PBE+SOC run on MnP-type PdSn finished: near-Fermi-level density of states (DOS, window half-width ≈ 0.2 eV) = 0.241 states/eV per atom
PBEsol run on Nd2BiO2 (I4/mmm), +2% biaxial strain in the (001) plane finished: near-Fermi-level density of states (DOS, window half-width ≈ 0.2 eV) = 2.178 states/eV per atom, spin polarization near the Fermi level = 92.97 %, maximum spin magnetic moment on a single atom = 2.900 Bohr magnetons, strain energy per atom = 6.321 meV per atom, ⟨σ∥⟩ (tension positive) = 2.575 GPa
PBE run on CsBaI₃ (Pm-3m), in the CsPbI₃ lattice finished: Hill shear modulus = 5.95 GPa, Young's modulus (Voigt–Reuss–Hill average) = 16.42 GPa, second-order elastic constant C11 = 54.96 GPa, second-order elastic constant C12 = 6.62 GPa, second-order elastic constant C44 = 1.01 GPa
PBEsol run on LiBSe2 (Cm), at 15 GPa finished: a = 6.673 Å, lattice parameter b = 3.141 Å, cell length c = 5.846 Å, density = 5.056 g/cc, average nearest-neighbour interatomic distance = 2.014 Å, smallest first-neighbour distance of lithium = 2.384 Å
SevenNet-0 (machine-learned potential) run on In4PAs3 (P3m1) finished: formation energy per atom = -0.2 eV atom⁻¹
PBE run on TiCoGe (P-62m), +1.5% biaxial strain in the (0001) plane finished: atomic volume = 14 Å³ per atom
MACE-MPA-0 (machine-learned potential) run on Pb4Al2TaNbO12 (I4/mmm) (remark: without LO-TO splitting) finished: top zone-centre optical mode = 875 cm⁻¹
HSEsol run on LiScF4 (R-3m), +4.5% shear strain between [0001] and [1-100] finished: theoretical lowest direct bandgap = 8.205 eV
WC run on ordered Ta₀.₂₅Nb₀.₇₅P (Pmm2) finished: formation energy per atom = -1.1 eV atom⁻¹
HSE06 run on MnF2, sheet finished: net magnetic moment μ = 1.7 μB per atom
SCAN run on germanium selenide (P6₃/mmc) (remark: doubtful: it includes the strain energy of another functional's geometry) finished: formation energy per atom = -0.1 eV atom⁻¹; vs experiment: GeSe (Pnma): formation enthalpy -50.3 kJ/mol (298.15 K, fluorine combustion calorimetry)
PBEsol run on 6H-SiC (P63mc), +2% biaxial strain in the (0001) plane finished: a = 3.142 Å, cell length c = 15.05 Å, density = 3.104 g/cc, average nearest-neighbour interatomic distance = 1.895 Å, smallest first-neighbour distance of carbon = 1.893 Å, largest C–ligand distance in the first coordination shell = 1.917 Å; vs experiment: unstrained SiC (6H, P63mc): a = 3.081, c = 15.117 Å, density 3.21 g/cm³ (calculated from cell, X-ray)
PBE run on CoNiSi4 (P4/mmm), -3% biaxial strain in the (001) plane finished: theoretical band gap = 0.0 eV
PBE run on Lu₄Co₇Ge₆ (Im-3m) finished: a = 8.010 Å
revTPSS run on Cr₃Pt (P6₃/mmc) finished: formation energy per atom = 0.0 eV atom⁻¹
HSE06 run on ordered SrW₀.₅Mo₀.₅O₃ (Fm-3m) finished: theoretical band gap = 0.0 eV
LDA run on ordered NiGe₀.₂₅Si₀.₇₅ (Pm), ε_[001] = -0.75%, uniaxial finished: largest Ni–ligand distance in the first coordination shell = 2.717 Å, average lateral strain = 0.236 %
PBEsol run on titanium dioxide (Fm-3m), in the ZrO₂ lattice finished: Hill shear modulus = 56.35 GPa, Young's modulus (Voigt–Reuss–Hill average) = 148.0 GPa, second-order elastic constant C11 = 401.1 GPa, second-order elastic constant C12 = -2.49 GPa, second-order elastic constant C44 = 14.61 GPa; vs experiment: unstrained TiO2 (rutile, P42/mnm): shear modulus 109.48 GPa (single crystal, 298 K, Hill average from single-crystal constants, Brillouin scattering); unstrained TiO2 (tetragonal): Young's modulus 283 GPa
LDA run on InGa₄AlP₆ (R3), (0001) biaxial strain, ε = -2% finished: theoretical band gap = 1.2 eV
LDA run on SiCl3 (C2/m), +4.5% shear strain between [010] and [100] finished: theoretical band gap = 4.6 eV
GFN1-xTB (tight binding) run on ordered Ge₀.₂₅Si₀.₇₅ (Imm2), (010) biaxial strain, ε = +1% finished: strain energy per atom = 2.398 meV per atom, ⟨σ∥⟩ (tension positive) = 1.675 GPa
r²SCAN+D3(BJ) run on ordered In₀.₈₇₅Ga₀.₁₂₅Te₀.₅Se₀.₅ (Pm), ε_[100] = +2%, uniaxial finished: strain energy per atom = 2.069 meV per atom, uniaxial stress σ (positive in tension) = 1.051 GPa
PBE+U run on Mg₂CrMnF₁₀ (P2₁/c) finished: maximum spin magnetic moment on a single atom = 3.830 Bohr magnetons
SevenNet-l3i5 (machine-learned potential) run on ordered In₀.₅Al₀.₅Te (R-3m) finished: bulk elastic modulus = 32 GPa